formula	space group	theory	result
Cs<sub>2</sub>SnF<sub>6</sub>	#225	PET-MAD-S 1.6 (machine-learned potential)	lowest optical phonon at the zone centre (negative if imaginary) 68.33 cm⁻¹
NiLiAs	#216	PET-OMat-S (machine-learned potential)	bulk modulus 82 GPa
Mo<sub>7</sub>Ru	#229	hybrid DFT (HSE06)	Poisson's ratio (Hill average) 0.314; longitudinal speed of sound in a polycrystal 6.601 km/s; transverse speed of sound in a polycrystal 3.440 km/s; elastic Debye temperature 463.1 K
ZrIr<sub>6</sub>Al	#123	MACE-MPA-0 (machine-learned potential)	formation energy -0.54 eV/atom